Calculated properties

Compound  Space group  Method  Remark  Computed band gap [eV]  lab value
orthorhombic magnesium telluromolybdate  P2$_1$2$_1$2  GW (G₀W₀@r2SCAN)  -  5.01  -
triclinic Ce$_6$Si$_4$S$_{17}$  P$\bar{1}$  HSE  -  3.60  band gap 2.56 eV (triclinic)
tetragonal Sc$_2$Pd$_9$Ag  P4/mmm  r²SCAN  -  0.00  -
Cu2Au6Sn  C2/m  HSE  -  0.00  -
C6H16F2N2O6SU  P-1  HSE  -  4.50  -
monoclinic KCaFeBr$_5$  C2/c  HSE  -  3.64  -
Y2SeS  R3m  r²SCAN  -  0.00  -
tetragonal Rb$_2$MgTiS$_4$  I$\bar{4}$  HSE  -  3.47  -
Zr2Mo3Mn  R-3m  r²SCAN  -  0.00  -
monoclinic RbZn(HSeO$_3$)$_2$Cl  P2/c  HSE  -  5.90  -
monoclinic dysprosium iodate  P2$_1$/c  HSE  4f levels left out  5.02  -
tetragonal AcRhPbO  P4/nmm  r²SCAN  -  0.00  -